DFT results

ScPd6In8 [R-3] was studied in r²SCAN, where its plasma frequency equals 4.04 eV, its root-mean-square Fermi velocity equals 6.77 ×10⁵ m/s, its ρ·λ equals 21.7 ×10⁻¹⁶ Ω m², its smallest principal plasma frequency equals 3.99 eV, its maximum plasma energy ħω_p equals 4.07 eV and its product of resistivity and electron mean free path along the most favourable axis equals 20.9 ×10⁻¹⁶ Ω m².
Within r²SCAN, CaMg14Hf [P-6m2] is found to have a plasma frequency of 3.75 eV, a root-mean-square Fermi velocity of 4.89 ×10⁵ m/s, a ρ·λ of 19.2 ×10⁻¹⁶ Ω m², a smallest principal plasma frequency of 3.38 eV, a maximum plasma energy ħω_p of 3.92 eV and a product of resistivity and electron mean free path along the most favourable axis of 18.2 ×10⁻¹⁶ Ω m².
Within r²SCAN, Sr3Ge3Si [C2/m] is found to have a plasma frequency of 2.33 eV, a root-mean-square Fermi velocity of 3.91 ×10⁵ m/s, a ρ·λ of 40.1 ×10⁻¹⁶ Ω m², a smallest principal plasma frequency of 1.15 eV, a maximum plasma energy ħω_p of 3.50 eV and a product of resistivity and electron mean free path along the most favourable axis of 19.7 ×10⁻¹⁶ Ω m².
Within r²SCAN, BaPdGe2 [Pmmn] is found to have a plasma frequency of 3.94 eV, a root-mean-square Fermi velocity of 7.04 ×10⁵ m/s, a ρ·λ of 23.3 ×10⁻¹⁶ Ω m², a smallest principal plasma frequency of 1.24 eV, a maximum plasma energy ħω_p of 5.03 eV and a product of resistivity and electron mean free path along the most favourable axis of 14.8 ×10⁻¹⁶ Ω m².
MgRh2Ir [Imm2] was studied in r²SCAN, where its plasma frequency equals 5.61 eV, its root-mean-square Fermi velocity equals 5.55 ×10⁵ m/s, its ρ·λ equals 9.14 ×10⁻¹⁶ Ω m², its smallest principal plasma frequency equals 3.72 eV, its maximum plasma energy ħω_p equals 7.31 eV and its product of resistivity and electron mean free path along the most favourable axis equals 5.75 ×10⁻¹⁶ Ω m².
Within r²SCAN, YMg2Zn4 [Immm] is found to have a plasma frequency of 5.21 eV, a root-mean-square Fermi velocity of 6.69 ×10⁵ m/s, a ρ·λ of 13.4 ×10⁻¹⁶ Ω m², a smallest principal plasma frequency of 3.37 eV, a maximum plasma energy ħω_p of 6.26 eV and a product of resistivity and electron mean free path along the most favourable axis of 10.2 ×10⁻¹⁶ Ω m².
Within r²SCAN, TiRhIn5 [P4/mmm] is found to have a plasma frequency of 3.26 eV, a root-mean-square Fermi velocity of 4.21 ×10⁵ m/s, a ρ·λ of 21.6 ×10⁻¹⁶ Ω m², a smallest principal plasma frequency of 3.00 eV, a maximum plasma energy ħω_p of 3.38 eV and a product of resistivity and electron mean free path along the most favourable axis of 19.0 ×10⁻¹⁶ Ω m².
Within r²SCAN+rVV10, Cu3TiTe3Se [R3m] is found to have a plasma frequency of 2.15 eV, a root-mean-square Fermi velocity of 2.05 ×10⁵ m/s, a ρ·λ of 23.8 ×10⁻¹⁶ Ω m², a smallest principal plasma frequency of 1.94 eV, a maximum plasma energy ħω_p of 2.52 eV and a product of resistivity and electron mean free path along the most favourable axis of 17.4 ×10⁻¹⁶ Ω m².
Pr2Co15Al2 [R-3m] was studied in r²SCAN, where its plasma frequency equals 3.22 eV, its root-mean-square Fermi velocity equals 2.81 ×10⁵ m/s, its ρ·λ equals 17.9 ×10⁻¹⁶ Ω m², its smallest principal plasma frequency equals 3.11 eV, its maximum plasma energy ħω_p equals 3.43 eV and its product of resistivity and electron mean free path along the most favourable axis equals 17.9 ×10⁻¹⁶ Ω m².
Within r²SCAN, ScIr2PdB [P4/mmm] is found to have a plasma frequency of 2.04 eV, a root-mean-square Fermi velocity of 3.89 ×10⁵ m/s, a ρ·λ of 53.7 ×10⁻¹⁶ Ω m², a smallest principal plasma frequency of 1.98 eV, a maximum plasma energy ħω_p of 2.15 eV and a product of resistivity and electron mean free path along the most favourable axis of 36.8 ×10⁻¹⁶ Ω m².
LaVSn [P4/nmm] was studied in r²SCAN, where its plasma frequency equals 1.37 eV, its root-mean-square Fermi velocity equals 2.71 ×10⁵ m/s, its ρ·λ equals 80.4 ×10⁻¹⁶ Ω m², its smallest principal plasma frequency equals 0.99 eV, its maximum plasma energy ħω_p equals 1.52 eV and its product of resistivity and electron mean free path along the most favourable axis equals 70.8 ×10⁻¹⁶ Ω m².
Within r²SCAN, Mg2AgZn3 [Fmmm] is found to have a plasma frequency of 7.06 eV, a root-mean-square Fermi velocity of 11.6 ×10⁵ m/s, a ρ·λ of 11.8 ×10⁻¹⁶ Ω m², a smallest principal plasma frequency of 6.94 eV, a maximum plasma energy ħω_p of 7.12 eV and a product of resistivity and electron mean free path along the most favourable axis of 11.4 ×10⁻¹⁶ Ω m².
ScZrS3 [P21/m] was studied in r²SCAN, where its plasma frequency equals 2.50 eV, its root-mean-square Fermi velocity equals 2.94 ×10⁵ m/s, its ρ·λ equals 24.4 ×10⁻¹⁶ Ω m², its smallest principal plasma frequency equals 1.13 eV, its maximum plasma energy ħω_p equals 3.61 eV and its product of resistivity and electron mean free path along the most favourable axis equals 12.5 ×10⁻¹⁶ Ω m².
Within r²SCAN, BaLaPd4 [F-43m] is found to have a plasma frequency of 3.56 eV, a root-mean-square Fermi velocity of 3.80 ×10⁵ m/s and a ρ·λ of 16.1 ×10⁻¹⁶ Ω m².
Y3Rh8In [R3m] was studied in r²SCAN, where its plasma frequency equals 3.12 eV, its root-mean-square Fermi velocity equals 2.75 ×10⁵ m/s, its ρ·λ equals 15.9 ×10⁻¹⁶ Ω m², its smallest principal plasma frequency equals 2.79 eV, its maximum plasma energy ħω_p equals 3.27 eV and its product of resistivity and electron mean free path along the most favourable axis equals 14.6 ×10⁻¹⁶ Ω m².
NiRh6Zn [C2/m] was studied in r²SCAN, where its plasma frequency equals 3.83 eV, its root-mean-square Fermi velocity equals 2.97 ×10⁵ m/s, its ρ·λ equals 11.2 ×10⁻¹⁶ Ω m², its smallest principal plasma frequency equals 3.31 eV, its maximum plasma energy ħω_p equals 4.09 eV and its product of resistivity and electron mean free path along the most favourable axis equals 10.4 ×10⁻¹⁶ Ω m².
Within r²SCAN, ScPt2 [Pnma] is found to have a plasma frequency of 3.57 eV, a root-mean-square Fermi velocity of 4.84 ×10⁵ m/s, a ρ·λ of 19.5 ×10⁻¹⁶ Ω m², a smallest principal plasma frequency of 3.35 eV, a maximum plasma energy ħω_p of 3.70 eV and a product of resistivity and electron mean free path along the most favourable axis of 18.3 ×10⁻¹⁶ Ω m².
Within r²SCAN, Sr5Ca6 [Immm] is found to have a plasma frequency of 1.70 eV, a root-mean-square Fermi velocity of 2.54 ×10⁵ m/s, a ρ·λ of 49.0 ×10⁻¹⁶ Ω m², a smallest principal plasma frequency of 1.50 eV, a maximum plasma energy ħω_p of 1.99 eV and a product of resistivity and electron mean free path along the most favourable axis of 38.2 ×10⁻¹⁶ Ω m².
Within r²SCAN, Ti5B2P [I4/mcm] is found to have a plasma frequency of 1.79 eV, a root-mean-square Fermi velocity of 1.60 ×10⁵ m/s, a ρ·λ of 26.7 ×10⁻¹⁶ Ω m², a smallest principal plasma frequency of 1.50 eV, a maximum plasma energy ħω_p of 1.91 eV and a product of resistivity and electron mean free path along the most favourable axis of 24.6 ×10⁻¹⁶ Ω m².
Within r²SCAN+U, La2CuNiO6 [R-3] is found to have a plasma frequency of 2.80 eV, a root-mean-square Fermi velocity of 5.04 ×10⁵ m/s, a ρ·λ of 31.8 ×10⁻¹⁶ Ω m², a smallest principal plasma frequency of 2.79 eV, a maximum plasma energy ħω_p of 2.82 eV and a product of resistivity and electron mean free path along the most favourable axis of 31.5 ×10⁻¹⁶ Ω m².
Within r²SCAN, CaAg5Al7 [Imm2] is found to have a plasma frequency of 4.79 eV, a root-mean-square Fermi velocity of 8.26 ×10⁵ m/s, a ρ·λ of 18.3 ×10⁻¹⁶ Ω m², a smallest principal plasma frequency of 4.49 eV, a maximum plasma energy ħω_p of 5.16 eV and a product of resistivity and electron mean free path along the most favourable axis of 16.1 ×10⁻¹⁶ Ω m².
Within r²SCAN, Pd2Au [Immm] is found to have a plasma frequency of 6.03 eV, a root-mean-square Fermi velocity of 4.53 ×10⁵ m/s, a ρ·λ of 8.23 ×10⁻¹⁶ Ω m², a smallest principal plasma frequency of 5.78 eV, a maximum plasma energy ħω_p of 6.18 eV and a product of resistivity and electron mean free path along the most favourable axis of 7.00 ×10⁻¹⁶ Ω m².
LaRhIr2B2 [Cmmm] was studied in r²SCAN, where its plasma frequency equals 4.35 eV, its root-mean-square Fermi velocity equals 5.30 ×10⁵ m/s, its ρ·λ equals 14.4 ×10⁻¹⁶ Ω m², its smallest principal plasma frequency equals 3.30 eV, its maximum plasma energy ħω_p equals 5.91 eV and its product of resistivity and electron mean free path along the most favourable axis equals 7.87 ×10⁻¹⁶ Ω m².
Ag2AuAl [P4/nmm] was studied in r²SCAN, where its plasma frequency equals 7.29 eV, its root-mean-square Fermi velocity equals 11.5 ×10⁵ m/s, its ρ·λ equals 11.1 ×10⁻¹⁶ Ω m², its smallest principal plasma frequency equals 6.80 eV, its maximum plasma energy ħω_p equals 7.52 eV and its product of resistivity and electron mean free path along the most favourable axis equals 10.4 ×10⁻¹⁶ Ω m².